DFT results

Na5Pr4Ge4O16F (space group I-4), at 300 K by r2SCAN -> median free path ℓ of the phonons that carry heat 14 nm, κ-weighted median phonon speed 2.6 km s⁻¹, κ-weighted median phonon relaxation time 5.2 ps
ordered Sr0.5Ca0.5P (space group P-62m, no. 189) by HSE06 with spin–orbit coupling -> Seebeck coefficient along a at zero doping and T = 600 K 579 μV K⁻¹, Seebeck coefficient along a at zero doping and T = 900 K 446 μV K⁻¹, c-axis Seebeck coefficient αc (undoped, T = 600 K) -554 μV K⁻¹, c-axis Seebeck coefficient αc (undoped, T = 900 K) -414 μV K⁻¹
AgYTe2 (space group P-42_1m, no. 113) by r2SCAN+rVV10 and r2SCAN -> average energy of the polar longitudinal-optic modes 21 meV
chalcopyrite CdSiAs2 (space group I-42d), electrons by PBEsol on HSE06 bands -> maximum phonon energy 50 meV